Simulation summary

Q: What does transition-state theory on HSE06-D3(BJ)//r²SCAN+rVV10 give for the reaction O-H* + Hf(OtBu)4 → O-Hf(OtBu)3* + tBuOH (Hf(OtBu)4 = tetrakis(tert-butoxo)hafnium) at a full inhibitor layer of acetic acid (bound by AcOH + OH* → C2H3O2* + H2O; 3.4 per nm²), less one molecule per cell, on a-SiO₂ with a surface OH coverage of 4.1 per nm² (1.45 nm² cell, gas at 10 Pa) (remark: not checked against measurements; an unconfirmed saddle; one patch of a glass that a learned potential made; the slab has a lower form; with estimated vibrations)?
A: The Arrhenius activation energy for reaction from the adsorbed state (250 °C) is 0.36 eV, the common logarithm of the forward reaction rate coefficient (per second, from the adsorbed state) at 250 °C is 9.6, the log k_b (base 10, backward reaction, s⁻¹) at 250 °C is 7.9 and the log10 of the reaction probability at 250 °C is -3.4.